Relaxed structures from a DFT study of In on Ga's site at the P core of the 90° Shockley partial in GaP (F-43m)

They can include metastable forms and reference structures, such as a clean host or a free molecule. Learned potentials proposed many of the starting structures, and made any amorphous part.

The defect in the dipole's cell (Ga287InP288, charge -2), relaxed in r2SCAN:
576
Lattice="18.8726 -18.9398 0.0166 21.1277 18.9398 -0.0294 0 0 15.4207" pbc="T T T"
P 19.649 -16.181 0.026
Ga 21.849 -15.385 0.023
P 15.075 -13.017 0.026
P 21.749 -13.023 0.014
Ga 17.304 -12.225 0.023
P 17.277 -9.856 0.014
P 10.556 -9.842 0.019
Ga 19.507 -9.073 0.008
Ga 12.804 -9.047 0.006
P 19.541 -6.707 0.005
Ga 28.329 -6.019 0.007
Ga 8.266 -5.874 0.022
Ga 15.101 -5.897 0.003
P 34.79 -3.582 0.039
P 8.179 -3.514 0.021
Ga 3.659 -2.757 0.024
Ga 17.495 -2.753 -0.003
P 17.832 -0.404 -0.004
P 36.703 -0.421 -0.004
Ga 1.068 0.394 0.031
P 20.336 2.761 -0.01
P 13.819 2.89 -0.009
Ga 29.388 3.456 0.041
Ga 16.009 3.615 -0.004
Ga 36.326 3.551 -0.008
P 22.688 5.919 -0.007
P 29.436 5.858 0.024
P 16.077 5.957 0.001
Ga 18.281 6.732 -0.006
Ga 24.932 6.696 -0.003
Ga 31.68 6.705 0.004
P 18.296 9.084 0.001
P 24.96 9.065 -0.001
Ga 13.876 9.837 0.019
Ga 20.507 9.872 -0.006
Ga 27.197 9.86 0.011
P 20.465 12.229 -0.004
P 27.168 12.231 -0.001
Ga 16.022 13.01 0.01
Ga 22.679 13.02 -0.006
P 22.572 15.378 -0.009
Ga 18.099 16.164 0
Ga 30.532 -2.897 0.119
P 3.316 -0.402 0.079
Ga 34.431 0.297 0.051
Ga 7.601 0.391 0.055
P 13.839 12.18 0.056
Ga 13.391 0.592 0.232
P 30.761 -0.655 0.351
Ga 11.169 0.588 1.296
P 11.773 -3.426 1.792
Ga 23.404 0.396 1.846
P 10.56 2.833 1.827
P 18.432 -13.017 1.946
P 25.048 -12.983 1.915
Ga 20.646 -12.231 1.941
P 20.61 -9.869 1.935
P 27.223 -9.86 1.91
P 13.921 -9.848 1.942
Ga 16.161 -9.059 1.943
Ga 22.822 -9.077 1.93
Ga 29.446 -9.129 1.922
P 29.436 -6.801 1.921
P 16.198 -6.687 1.943
P 22.843 -6.721 1.926
P 9.451 -6.627 1.945
Ga 25.059 -5.951 1.918
Ga 18.443 -5.91 1.934
Ga 11.711 -5.813 1.879
P 25.137 -3.595 1.913
P 18.568 -3.545 1.936
Ga 27.351 -2.846 1.905
Ga 14.124 -2.695 1.904
Ga 20.816 -2.748 1.918
P 27.599 -0.492 1.87
P 21.135 -0.395 1.902
Ga 16.833 0.4 1.947
Ga 37.775 0.394 1.921
P 4.082 2.762 1.932
P 17.044 2.764 1.922
P 23.695 2.752 1.902
Ga 25.981 3.507 1.904
Ga 6.249 3.61 1.895
Ga 19.258 3.561 1.92
Ga 12.722 3.675 1.896
P 19.363 5.922 1.921
P 26.06 5.887 1.917
P 32.797 5.927 1.936
P 12.769 6.002 1.92
Ga 8.375 6.743 1.873
Ga 14.982 6.73 1.927
Ga 21.585 6.717 1.921
P 14.985 9.071 1.939
P 21.616 9.08 1.923
P 28.339 9.061 1.938
Ga 17.185 9.866 1.927
Ga 23.843 9.872 1.925
P 17.142 12.216 1.928
P 23.814 12.238 1.925
Ga 19.343 13.01 1.924
Ga 26.042 13.044 1.929
P 19.235 15.361 1.918
Ga 21.425 16.168 1.916
P 21.135 18.529 1.919
P 16.329 -16.179 1.958
Ga 18.54 -15.381 1.955
Ga 13.924 -12.234 1.954
Ga 9.441 -9.025 1.957
Ga 31.619 -5.974 2.013
P 4.83 -3.531 1.958
Ga 7.061 -2.683 1.987
Ga 33.726 -2.694 1.972
P 14.638 -0.38 1.975
P 33.329 -0.398 1.986
Ga 4.46 0.405 1.991
P 30.352 2.579 2.026
In 32.827 3.341 1.962
Ga 28.319 6.663 1.958
P 31.579 -3.64 2.078
P 6.747 -0.328 2.106
Ga 29.803 0.276 2.201
P 11.32 -0.348 3.523
Ga 26.56 0.366 3.75
Ga 26.12 -9.112 3.841
P 26.116 -6.774 3.844
P 12.814 -6.628 3.84
Ga 28.338 -6.083 3.843
P 28.331 -3.769 3.822
P 21.88 -3.559 3.848
Ga 24.106 -2.774 3.838
Ga 10.757 -2.64 3.772
P 24.355 -0.416 3.826
Ga 34.573 0.333 3.771
P 13.748 2.768 3.811
P 20.346 2.763 3.844
P 7.291 2.888 3.843
Ga 15.955 3.551 3.844
Ga 22.591 3.556 3.833
Ga 9.486 3.66 3.772
P 22.698 5.923 3.842
P 9.475 5.998 3.794
Ga 18.26 6.704 3.848
Ga 24.942 6.709 3.842
Ga 11.679 6.752 3.845
P 11.671 9.084 3.848
P 18.284 9.062 3.85
P 24.98 9.086 3.848
P 22.558 15.369 3.847
P 19.659 -16.177 3.883
Ga 21.861 -15.381 3.878
P 15.088 -13.013 3.876
P 21.752 -13.022 3.868
Ga 17.314 -12.223 3.873
Ga 23.954 -12.23 3.857
P 17.284 -9.857 3.867
P 23.911 -9.878 3.854
P 10.555 -9.847 3.889
Ga 19.511 -9.074 3.862
Ga 12.795 -9.022 3.862
P 19.544 -6.711 3.858
Ga 15.08 -5.87 3.869
Ga 21.767 -5.918 3.852
Ga 8.338 -5.769 3.878
P 34.841 -3.591 3.861
P 15.177 -3.5 3.875
P 8.36 -3.356 3.882
Ga 3.637 -2.766 3.876
Ga 17.467 -2.736 3.861
P 3.317 -0.406 3.876
P 17.821 -0.388 3.909
P 36.811 -0.42 3.889
Ga 1.088 0.399 3.862
Ga 13.53 0.39 3.885
Ga 20.074 0.405 3.857
P 27.046 2.701 3.871
Ga 36.347 3.56 3.873
P 29.433 5.839 3.908
P 16.049 5.912 3.851
Ga 31.68 6.697 3.871
Ga 13.886 9.835 3.868
Ga 20.497 9.859 3.851
Ga 27.222 9.899 3.857
P 13.865 12.17 3.892
P 20.458 12.217 3.851
P 27.222 12.289 3.852
Ga 16.047 13.003 3.859
Ga 22.67 13.011 3.85
Ga 18.146 16.164 3.858
Ga 30.458 -2.909 4.023
P 34.177 2.68 3.988
Ga 29.379 3.432 3.969
Ga 7.737 0.582 4.105
P 29.9 -0.61 4.551
Ga 9.955 0.579 5.167
P 27.829 -0.606 5.477
Ga 27.357 -2.908 5.732
P 33.513 -0.457 5.708
P 10.53 2.825 5.681
Ga 12.73 3.581 5.746
Ga 8.379 6.736 5.736
P 16.356 -16.173 5.832
Ga 18.562 -15.375 5.822
P 18.436 -13.012 5.804
P 25.047 -12.98 5.798
Ga 13.953 -12.216 5.8
Ga 20.651 -12.227 5.798
P 20.613 -9.865 5.792
P 27.226 -9.86 5.77
P 13.928 -9.839 5.787
Ga 16.168 -9.06 5.792
Ga 22.826 -9.074 5.78
Ga 29.441 -9.11 5.792
Ga 9.438 -9.02 5.811
P 29.436 -6.776 5.792
P 16.204 -6.694 5.784
P 22.848 -6.719 5.779
P 9.448 -6.626 5.807
Ga 25.067 -5.958 5.772
Ga 31.642 -6.022 5.839
Ga 18.447 -5.913 5.784
Ga 11.706 -5.814 5.786
P 4.806 -3.556 5.796
P 18.572 -3.553 5.779
P 25.14 -3.606 5.767
P 11.76 -3.423 5.782
Ga 20.816 -2.754 5.775
Ga 33.752 -2.816 5.786
Ga 7.022 -2.697 5.792
Ga 14.081 -2.674 5.824
P 21.128 -0.4 5.783
Ga 4.304 0.397 5.836
Ga 16.679 0.408 5.83
Ga 23.352 0.415 5.762
Ga 37.852 0.409 5.795
P 4.075 2.766 5.795
P 17.024 2.761 5.777
P 23.668 2.767 5.774
Ga 25.934 3.548 5.766
Ga 32.962 3.533 5.835
Ga 6.252 3.611 5.793
Ga 19.251 3.551 5.769
P 12.759 5.935 5.758
P 19.358 5.916 5.775
P 26.045 5.916 5.779
P 32.85 5.909 5.791
Ga 14.966 6.707 5.779
Ga 21.583 6.707 5.771
Ga 28.305 6.69 5.806
P 14.98 9.055 5.792
P 21.613 9.071 5.777
P 28.332 9.078 5.791
Ga 17.186 9.845 5.778
Ga 23.84 9.859 5.776
P 17.154 12.195 5.777
P 23.806 12.223 5.776
Ga 19.351 13.004 5.785
Ga 26.032 13.026 5.774
P 19.253 15.359 5.786
Ga 21.445 16.171 5.786
P 21.211 18.539 5.799
P 31.612 -3.686 5.894
P 6.492 -0.382 5.864
P 14.385 -0.322 5.942
P 30.712 2.688 5.89
Ga 31.342 0.379 6.13
P 9.802 -0.372 7.374
Ga 26.84 0.38 7.528
Ga 10.403 -2.664 7.622
P 24.526 -0.406 7.611
Ga 34.545 0.352 7.62
Ga 9.502 3.629 7.625
Ga 21.867 -15.375 7.741
P 15.079 -13.014 7.734
P 21.761 -13.011 7.726
Ga 17.31 -12.223 7.732
Ga 23.955 -12.187 7.714
P 10.559 -9.855 7.737
P 17.279 -9.855 7.724
P 23.927 -9.837 7.71
Ga 12.802 -9.051 7.717
Ga 19.509 -9.07 7.719
Ga 26.144 -9.069 7.697
P 12.84 -6.671 7.694
P 19.543 -6.705 7.715
P 26.163 -6.716 7.701
Ga 28.383 -5.959 7.713
Ga 8.264 -5.871 7.735
Ga 15.098 -5.899 7.714
Ga 21.772 -5.914 7.707
P 28.445 -3.595 7.699
P 34.837 -3.641 7.711
P 8.178 -3.512 7.732
P 15.223 -3.538 7.707
P 21.892 -3.549 7.701
Ga 3.666 -2.759 7.743
Ga 17.49 -2.753 7.709
Ga 24.125 -2.754 7.685
P 17.825 -0.403 7.71
P 36.768 -0.419 7.704
Ga 20.053 0.408 7.694
P 27.115 2.729 7.653
P 7.343 2.776 7.699
P 20.33 2.764 7.704
P 13.818 2.889 7.7
Ga 16.007 3.615 7.705
Ga 22.573 3.563 7.699
Ga 36.321 3.558 7.723
P 22.684 5.924 7.705
P 29.437 5.859 7.729
P 9.47 5.97 7.658
P 16.076 5.957 7.708
Ga 11.68 6.716 7.683
Ga 18.281 6.731 7.704
Ga 24.928 6.702 7.708
Ga 31.684 6.686 7.713
P 11.673 9.052 7.69
P 18.296 9.083 7.71
P 24.957 9.07 7.71
Ga 13.881 9.822 7.722
Ga 20.508 9.868 7.708
Ga 27.194 9.863 7.719
P 20.469 12.225 7.713
P 27.167 12.234 7.709
Ga 16.052 12.956 7.705
Ga 22.684 13.016 7.71
P 22.58 15.375 7.713
Ga 18.13 16.152 7.708
P 19.672 -16.175 7.751
P 3.343 -0.402 7.81
Ga 1.11 0.401 7.778
Ga 7.601 0.392 7.766
P 34.097 2.707 7.751
Ga 29.436 3.462 7.759
P 13.854 12.164 7.755
Ga 30.673 -2.889 7.883
Ga 13.39 0.591 7.942
P 31.279 -0.598 8.391
Ga 11.168 0.587 9.006
P 33.31 -0.594 9.392
P 11.772 -3.426 9.503
P 27.676 -0.461 9.518
P 10.56 2.832 9.536
P 25.05 -12.981 9.627
P 20.615 -9.863 9.644
P 27.222 -9.861 9.62
Ga 22.829 -9.069 9.639
Ga 29.444 -9.139 9.629
P 29.432 -6.808 9.63
P 22.856 -6.711 9.633
Ga 18.44 -5.913 9.643
Ga 25.074 -5.936 9.625
Ga 11.71 -5.813 9.589
P 25.162 -3.575 9.613
P 18.566 -3.547 9.644
Ga 33.75 -2.913 9.649
Ga 27.38 -2.821 9.615
Ga 14.122 -2.695 9.616
Ga 20.815 -2.747 9.626
P 21.14 -0.394 9.61
Ga 23.41 0.403 9.556
Ga 37.765 0.404 9.648
P 4.092 2.763 9.648
P 17.041 2.766 9.633
P 23.699 2.757 9.61
Ga 32.842 3.422 9.647
Ga 25.988 3.51 9.613
Ga 6.256 3.612 9.608
Ga 19.253 3.564 9.634
Ga 12.722 3.673 9.606
P 32.795 5.835 9.637
P 19.36 5.925 9.635
P 26.06 5.89 9.626
P 12.77 5.999 9.629
Ga 8.376 6.742 9.583
Ga 14.984 6.723 9.636
Ga 21.583 6.717 9.635
P 14.987 9.063 9.648
P 21.615 9.08 9.639
P 28.337 9.065 9.645
Ga 17.189 9.856 9.642
Ga 23.842 9.871 9.639
P 17.146 12.206 9.648
P 23.815 12.236 9.641
Ga 19.345 13.006 9.64
Ga 26.044 13.042 9.643
P 19.234 15.362 9.64
Ga 21.427 16.167 9.635
P 21.124 18.529 9.644
P 16.339 -16.173 9.671
Ga 18.553 -15.373 9.67
P 18.435 -13.013 9.658
Ga 13.915 -12.258 9.661
Ga 20.651 -12.225 9.651
P 13.91 -9.867 9.651
Ga 16.154 -9.07 9.653
Ga 9.442 -9.026 9.667
P 16.193 -6.696 9.653
P 9.451 -6.628 9.655
Ga 31.63 -6.057 9.727
P 4.833 -3.533 9.675
Ga 7.063 -2.683 9.701
P 14.636 -0.38 9.687
Ga 4.476 0.407 9.716
Ga 16.83 0.402 9.661
P 30.487 2.649 9.741
Ga 28.317 6.671 9.661
P 31.588 -3.727 9.833
P 6.757 -0.327 9.824
Ga 29.845 0.344 9.982
P 11.32 -0.347 11.234
Ga 26.615 0.358 11.442
P 12.814 -6.631 11.549
P 28.323 -3.772 11.529
P 21.885 -3.557 11.549
Ga 24.112 -2.769 11.538
Ga 10.758 -2.64 11.483
P 24.392 -0.412 11.517
P 36.605 -0.414 11.511
Ga 34.298 0.368 11.513
P 34.057 2.729 11.544
P 13.747 2.768 11.523
Ga 22.591 3.554 11.542
Ga 9.489 3.657 11.483
P 9.474 5.994 11.503
P 19.668 -16.178 11.591
Ga 21.868 -15.38 11.589
P 15.071 -13.028 11.585
P 21.751 -13.022 11.579
Ga 17.303 -12.234 11.582
Ga 23.954 -12.23 11.568
P 10.56 -9.864 11.588
P 17.278 -9.866 11.576
P 23.909 -9.878 11.564
Ga 19.507 -9.078 11.571
Ga 26.118 -9.113 11.552
Ga 12.794 -9.027 11.571
P 26.113 -6.775 11.553
P 19.544 -6.714 11.565
Ga 28.335 -6.089 11.556
Ga 15.08 -5.872 11.579
Ga 21.768 -5.918 11.558
Ga 8.339 -5.769 11.588
P 34.818 -3.605 11.611
P 15.177 -3.501 11.585
P 8.363 -3.357 11.593
Ga 3.636 -2.766 11.59
Ga 17.468 -2.737 11.571
P 3.31 -0.407 11.59
P 17.825 -0.388 11.619
Ga 1.077 0.397 11.582
Ga 13.529 0.39 11.597
Ga 20.08 0.404 11.567
P 27.077 2.702 11.563
P 20.347 2.763 11.553
P 7.294 2.887 11.556
Ga 36.303 3.543 11.555
Ga 15.953 3.552 11.557
P 16.047 5.913 11.565
P 22.699 5.922 11.553
P 29.427 5.862 11.612
Ga 11.678 6.745 11.554
Ga 18.258 6.706 11.564
Ga 24.944 6.707 11.554
Ga 31.683 6.675 11.572
P 11.668 9.076 11.557
P 18.282 9.065 11.57
P 24.98 9.084 11.559
Ga 13.888 9.808 11.584
Ga 20.495 9.86 11.566
Ga 27.221 9.897 11.568
P 13.865 12.137 11.618
P 20.455 12.219 11.569
P 27.223 12.287 11.563
Ga 16.04 12.981 11.582
Ga 22.669 13.011 11.565
P 22.555 15.369 11.563
Ga 18.11 16.169 11.561
Ga 30.447 -2.923 11.749
Ga 29.407 3.469 11.663
Ga 7.744 0.582 11.821
P 29.873 -0.613 12.189
Ga 9.959 0.58 12.882
P 27.829 -0.623 13.196
Ga 27.338 -2.927 13.448
P 10.532 2.826 13.394
Ga 8.376 6.729 13.446
P 16.328 -16.18 13.507
Ga 18.542 -15.386 13.511
P 18.424 -13.022 13.513
P 25.044 -12.985 13.508
Ga 13.948 -12.219 13.514
Ga 20.641 -12.235 13.507
P 20.605 -9.872 13.5
P 27.218 -9.87 13.48
P 13.927 -9.842 13.496
Ga 16.167 -9.062 13.502
Ga 22.818 -9.081 13.49
Ga 29.434 -9.124 13.5
Ga 9.44 -9.023 13.511
P 29.417 -6.796 13.505
P 16.206 -6.695 13.493
P 22.838 -6.726 13.487
P 9.45 -6.629 13.512
Ga 25.055 -5.965 13.482
Ga 18.449 -5.914 13.493
Ga 11.708 -5.815 13.495
P 4.807 -3.558 13.506
P 18.576 -3.553 13.486
P 25.121 -3.612 13.471
P 11.761 -3.424 13.492
Ga 20.822 -2.755 13.481
Ga 33.687 -2.8 13.527
Ga 7.023 -2.698 13.502
Ga 14.082 -2.674 13.534
P 21.146 -0.402 13.486
P 33.379 -0.449 13.472
Ga 4.304 0.395 13.544
Ga 16.681 0.408 13.54
Ga 23.38 0.405 13.465
Ga 37.712 0.39 13.47
P 4.075 2.764 13.505
P 17.025 2.761 13.488
P 23.674 2.76 13.475
Ga 19.252 3.55 13.48
Ga 25.942 3.536 13.464
Ga 32.93 3.532 13.496
Ga 6.252 3.608 13.504
Ga 12.731 3.582 13.458
P 12.758 5.936 13.47
P 19.359 5.915 13.487
P 26.048 5.907 13.487
P 32.845 5.909 13.499
Ga 14.966 6.706 13.495
Ga 21.584 6.706 13.482
Ga 28.305 6.692 13.523
P 14.978 9.053 13.514
P 21.614 9.069 13.488
P 28.333 9.079 13.502
Ga 17.179 9.856 13.498
Ga 23.841 9.857 13.487
P 17.138 12.21 13.51
P 23.807 12.222 13.487
Ga 19.337 13.016 13.493
Ga 26.032 13.023 13.485
P 19.226 15.374 13.492
Ga 21.422 16.176 13.489
P 21.118 18.538 13.473
Ga 31.622 -6.041 13.551
P 31.57 -3.718 13.61
P 6.492 -0.383 13.573
P 30.679 2.723 13.586
P 14.387 -0.322 13.652
Ga 31.174 0.408 13.82
P 9.803 -0.372 15.087
Ga 10.405 -2.665 15.332
P 24.53 -0.414 15.33
Ga 26.861 0.355 15.258
P 34.146 2.668 15.331
Ga 9.502 3.63 15.337
Ga 23.942 -12.203 15.423
P 23.908 -9.858 15.42
Ga 26.121 -9.099 15.407
P 26.12 -6.76 15.412
P 12.842 -6.668 15.403
Ga 21.769 -5.917 15.418
P 28.353 -3.694 15.407
P 21.888 -3.553 15.412
P 15.226 -3.536 15.417
Ga 24.12 -2.759 15.399
Ga 20.063 0.404 15.398
P 27.09 2.715 15.36
P 7.343 2.775 15.41
Ga 22.58 3.557 15.405
P 9.469 5.97 15.369
Ga 11.679 6.719 15.395
P 11.671 9.054 15.402
